Simulation summary

SnNiO2 [P6_3/mmc, #194] by hybrid DFT (HSE06) (remark: not the ground state) -> elastic constant C13 87.41 GPa, elastic constant C33 448.8 GPa, elastic constant C44 58.02 GPa, largest spin moment on one atom 1.730 μB, Poisson's ratio (Hill average) 0.290, longitudinal speed of sound in a polycrystal 5.952 km/s
Cu4LuLa3O4 [I4mm, #107] by DFT (r2SCAN) -> formation energy -1.90 eV/atom